r²SCAN predicts that rhombohedral ZnMn2SnO6 (R3, #146) (spin polarization neglected) has a theoretical band gap Eg of 0.00 eV.
r2SCAN+D3(BJ) gives trigonal Ga6TeSe2S3 (P3m1, #156) a CBM effective mass of 0.21 m_0.
rev-vdW-DF2 gives Sr3Bi2Se6 (R-3m) a CBM effective mass of 0.22 m_0.
r²SCAN gives SnSb2O6 (C2/c) a unit cell dimension a of 17.20 Å, a lattice parameter b of 4.851 Å, a unit-cell parameter c of 5.515 Å, a ρ_calc of 6.616 g/cm³, a nearest-neighbor distance averaged over all atoms of 1.977 Å and a conventional unit cell angle β of 90.83 deg.
MACE-MPA-0 (machine-learned potential) predicts that tetragonal BeZnSi2As4 (I-42m, #121) (remark: without LO-TO splitting) has a highest optical phonon frequency at Γ of 496 cm^-1.
r²SCAN gives cubic Cr6GaGe (Pm-3, #200) a density of states within about 0.2 eV of the Fermi energy of 0.743 states/eV per atom.
HSE gives rhombohedral Co4As4Te3Se (R3, #146) an E_f of -0.29 eV/atom.
GFN1-xTB (tight binding) predicts that monoclinic Ge5Si7C4 (Pm, #6) (under uniaxial strain of +2% in the [001] direction, other dimensions fixed) has a density of states within about 0.4 eV of the Fermi energy of 0.090 states/eV per atom.
GGA-PBEsol gives orthorhombic Cu2SnSiP4 (Aem2, #39) a theoretical band gap Eg of 0.00 eV.
r²SCAN predicts that rhombohedral BiVCl6 (R-3, #148) (under uniaxial strain of +2% in the [0001] direction, other dimensions fixed) has a maximum local spin moment of 1.865 μ_B, an elastic strain energy of 1.414 meV atom⁻¹ and a uniaxial stress (tension positive) of 1.105 GPa.
GGA-PBEsol predicts that rhombohedral KLiNb2S6 (R3, #146) has a hole effective mass mh* harmonically averaged over directions of 0.651 m_0.
GGA-PBEsol gives TaNi7 (Fm-3m) (remark: doubtful) a net magnetization of 0.07 μ_B/atom.